First-principles data

Task: estimate the MACE-MPA-0 (machine-learned potential) result for Mn3S4 (Fd-3m, No. 227) (+3.6% biaxial strain in the (111) plane).
Answer: V/N 18.3 A^3/atom

Q: What does SevenNet-l3i5 (machine-learned potential) give for Gd2AuSn4 (P-4m2) (+1.2% uniaxial strain along [100])?
A: The energy relative to the unstrained structure is 0.341 meV/atom and the uniaxial stress (tension positive) is 0.346 GPa.

Q: What does DFT (r2SCAN) give for ZrCdO3 (R3c, No. 161)?
A: The heat of formation is -2.71 eV per atom.

Q: What does DFT (r2SCAN) give for Ta2TiC3 (Immm)?
A: The heat of formation is -0.89 eV per atom.

Task: estimate the SevenNet-l3i5 (machine-learned potential) result for Pd5NiGe3 (Amm2).
Answer: lowest ω_opt(Γ) (< 0 if imaginary) 33.22 cm⁻¹

Q: What does DFT (LDA) give for Re7Ta3 (P3m1, No. 156) (at 4 GPa)?
A: The density of states within about 0.2 eV of the Fermi energy is 0.921 states/eV per atom.

Task: estimate the DFT-PBEsol result for a nanosheet of SnZrS2Se2 (remark: without LO-TO splitting).
Answer: highest Γ-point phonon frequency 318 cm⁻¹

Task: estimate the GW (G0W0@PBE) result for AlBN2 (P-4m2, No. 115).
Answer: calculated band gap Eg 4.45 eV

Q: What does DFT-PBE give for Mn5SiC2 (I4/mcm, No. 140)?
A: The V/N is 9.4 A^3/atom.

Q: What does DFT-PBEsol give for NbS2 (P-3m1, No. 164) (at 8 GPa)?
A: The density of states within about 0.2 eV of the Fermi energy is 0.464 states/eV per atom and the mean Fermi speed is 5.636 10⁵ m/s.

Task: estimate the DFT-PBE result for MoGeSi (I4mm).
Answer: heat of formation -0.29 eV per atom

Task: estimate the SCAN result for α-MnTe (P63/mmc) (+1.6% biaxial strain in the (0001) plane).
Answer: total magnetic moment per atom 0.00 μ_B/atom

When ZrTiO4 (Pbcn) is measured, the refractive index is 2.2 (film, at 500 nm).
Task: estimate the DFT-PBEsol result for ZrTiO4 (I-4m2).
Answer: lowest ω_opt(Γ) (< 0 if imaginary) -135.1 cm⁻¹, average high-frequency dielectric constant 5.604, n∞ (orientational average) 2.367 and refractive index difference ne − no -0.154

Q: What does PET-OMat-S (machine-learned potential) give for PbGeC2 (P-4m2) (+2% uniaxial strain along [110])?
A: The energy relative to the unstrained structure is 3.074 meV/atom and the uniaxial stress (tension positive) is 3.231 GPa.

Experiment gives Ba2OTe (P4/nmm) at ambient pressure an optical gap of 3.0 eV (approximate value).
Q: What does HSE06@PBE give for Ba2OTe (P3m1, No. 156) (at 4.5 GPa)?
A: The calculated smallest direct gap is 1.578 eV.

Q: What does DFT-PBEsol give for ordered Sc0.5In0.5N (Pm, No. 6)?
A: The hole effective mass (harmonic mean over directions) is 0.569 m0.